According to PBEsol, HfSnSiGeO8 (Imm2) has a mean atomic volume of 10.4 Å³/atom.

At the PBEsol level, TaMoO4 (P-421m) shows a mean atomic volume of 11.3 Å³/atom.